With RPBE on r2SCAN+rVV10 geometries, we obtain for a shorted FeCAP made of (001)-oriented Pca21 Hf₀.₅Zr₀.₅O₂ and Mo(110) electrodes (8 cation planes thick, ordered alloy, bcc Mo strained to fit the film, abrupt single-domain model, polarization counted from cubic fluorite, with Nb in place of all the outermost cations and 1/2 O added for each outermost cation at its top interface, polarized away from the top interface) (remark: the same calculation in HSE06 missed its lab check) an electron barrier height for polarization directed away from the interface of 1.87 eV, an n-type Schottky barrier with polarisation pointing towards the interface of 1.29 eV, a p-type SBH (polarization away from the interface) of 2.29 eV and a p-type Schottky barrier with polarisation pointing towards the interface of 2.87 eV.
With r2SCAN+rVV10, we obtain for S on Ge's site in free-standing monolayer GeS (puckered) (remark: the same atoms are lower as another defect; one charge is never the lowest in HSE06 (negative U); such values missed their lab check) a trap level Et − Ev (-/0) of 1.32 eV, a trap depth Ec − Et (-/0) of 0.66 eV and a charge-state transition energy E(0/-1) on the absolute vacuum scale of -4.01 eV.